Simulation summary

compound; space group; functional; result
monoclinic As₃Li₅Sn; C2/c, No. 15; r²SCAN; "electrons per atom (filled shells, Sn 5s) 1.3; band centre from the Fermi level (filled shells, Sn 5s) -7.86 eV; electrons per atom (filled shells, Sn 5p) 2.3; electrons per atom (filled shells, As 4s) 1.7; band centre from the Fermi level (filled shells, As 4s) -10.06 eV; electrons per atom (filled shells, As 4p) 4.4"
C11H9F2NO3; P21; r2SCAN+rVV10; "electrons per atom (filled shells, C 2p) 2.6; band centre from the valence band top (filled shells, C 2p) -4.69 eV; electrons per atom (filled shells, H 1s) 0.6; band centre from the valence band top (filled shells, H 1s) -5.16 eV; electrons per atom (filled shells, O 2p) 4.7; band centre from the valence band top (filled shells, O 2p) -3.21 eV"